{"compound": "monoclinic KLaC2O6", "space_group": "Cm", "method": "GGA-PBEsol", "remark": "without LO-TO splitting", "ω_max(Γ) [cm^-1]": 1627}
{"compound": "monoclinic In2Ga3As4Sb", "space_group": "Cm", "method": "PET-OMat-S (machine-learned potential)", "remark": "without LO-TO splitting", "ω_max(Γ) [cm^-1]": 238}
{"compound": "monoclinic NiAgCu2", "space_group": "P21/m", "method": "EAM (force field)", "remark": "without LO-TO splitting", "ω_max(Γ) [cm^-1]": 253}
{"compound": "rhombohedral Mg4AlSb", "space_group": "R-3m", "method": "PET-MAD-S 1.6 (machine-learned potential)", "remark": "without LO-TO splitting", "ω_max(Γ) [cm^-1]": 317}